First-principles data

wurtzite indium arsenide(10-10) surface, 3.8 Å thick film | GGA-PBE | electron affinity: 3.75 eV [experiment: InAs (phase not stated): electron affinity = 4.9 eV (vacuum-cleaved surface)]
Cs2LiInBr6 [Fm-3m], neutral Cs vacancy, 30-atom cell | GGA-PBE | avg. 1NN radial relaxation around the defect (+ outward, − inward): 0.043 Å | maximum host-atom displacement Δr_max: 0.231 Å
lutetium dihydride (LuH2) [I4/mmm, no. 139], Y at the Lu position, 1-in-8 doping, with -2% equibiaxial strain parallel to (001) | PET-MAD-S 1.6 (machine-learned potential) | ΔE_sub: -0.03 eV
Ru2ZnSi [P4/mmm], (110) surface, 6.2 Å film | GGA-PBEsol | vacuum work function: 4.86 eV